First-principles data

transition-state theory on rev-vdW-DF2//r2SCAN+rVV10 run on amorphous SiO2 with 4.1 OH per nm², RuO4 adsorbed on a full inhibitor layer of pivalic acid (bound by tBuCOOH + OH* → C5H9O2* + H2O; 2.8 per nm²), less one molecule per cell,, 1.45 nm² cell (remark: not checked against measurements; one patch of a glass that a learned potential made; the slab has a lower form; with estimated vibrations) finished: Arrhenius desorption activation energy of the intact molecule at 250 °C = 0.35 eV, log10(k_des/s⁻¹) for molecular desorption at 150 °C = 11.3, log10(k_des/s⁻¹) for molecular desorption at 250 °C = 12.1, log10(k_des/s⁻¹) for molecular desorption at 350 °C = 12.6
ωB97M-V/SMD//B3LYP-D4 run on aqueous cleavage of the Hf-O bond of Hf(OH)3-OTi(OH)3 (a cluster model of doped or mixed HfO2) by H3PO4, with 3 extra explicit water molecules and 1 M etchant, route where the new group first attaches to the metal (remark: this method missed its lab check; the metal has fewer neighbors than in many solids, so may react far more easily than its film; the metal may hold too few waters; ωB97M-V's barriers on metals are below measured ones; forms with a further bridge, which can be much lower, were left out) finished: contribution of the gas-phase electronic energy to Δ‡G at T = 25 °C = 120.1 kJ/mol, implicit-solvent correction to the activation free energy at 25 °C = -38.5 kJ/mol, zero-point energy contribution to the Gibbs free energy of activation at 25 °C = 0.7 kJ/mol, thermal enthalpy contribution to ΔG‡ at 25 °C = -4.1 kJ/mol, −TΔS contribution to ΔG‡ at 25 °C = 7.6 kJ/mol
r2SCAN with semicore states run on a-InGaZnO (In:Ga:Zn = 5:1:3), In atom (bonded to 6 O at 2.07 to 2.54 Å), defect-free, melt-quenched sample 4 (remark: such values missed their lab check, which had only other elements; a learned potential made the glass; the sign means little, as η is near 1) finished: ¹¹⁵In nuclear quadrupole coupling constant (C_Q) = -224 MHz
r2SCAN + Kubo-Greenwood on PBEsol geometries run on HfN (hafnium nitride) (Fm-3m), randomly placed Hf vacancies, Hf-site fraction 24%, overall site fraction 12.0/100, no phonons, direction-averaged (remark: not checked against measurements; over 15% unsure, as the sampled cells differ; the cells have too few levels near the Fermi level for a sure extrapolation; the true value may be far higher, owing to localization; it may even be an insulator) finished: residual (zero-temperature) resistivity = 1940 micro-ohm cm, specific residual resistivity of the defects ρ_0/c = 160 μΩ cm per % of sites
hybrid DFT (HSE06) run on low-density amorphous InGaZnO4 (4.75 g/cm³) containing one interstitial H2 molecule (remark: a learned potential made the glass; not checked against measurements) finished: SD of min. single-hop barrier over void-adjacent sites (H2 → metal-bound H + OH, charge 0) = 0.08 eV
rev-vdW-DF2//r2SCAN+rVV10 run on HF adsorbed on Si0.5Ge0.5(100)-(2×1), with one H on each dimer atom, coverage 0.82 per nm², intact (remark: not checked against measurements; one random arrangement of the alloy) finished: adsorption energy (negative if bound) = -0.20 eV
ωB97X-D3(BJ) run on transition state of the gas-phase abstraction Pt(MeCp)(CH3)3 + NH2 → Pt(cyclo[C(CH2)CHCHCHCH])(CH3)3 + NH3, doublet PES finished: length of the C-H bond being cleaved = 1.28 angstrom, bond order (Mayer) of the C–H bond undergoing cleavage = 0.60, r_N–H (forming bond) = 1.32 angstrom, BO_Mayer(N–H) of the forming bond = 0.47
r2SCAN + T-matrix and Boltzmann transport run on BN (F-43m), Ge on B's site, charge +1, no free-carrier scattering (remark: this method missed its lab check on dopants that give free carriers; the defect's scattering is probably a little low) finished: defect density required to reduce the lattice thermal conductivity by 10% at 300 K = 3.1e+18 per cm³, defect density required to reduce the lattice thermal conductivity by 50% at 300 K = 6.6e+19 per cm³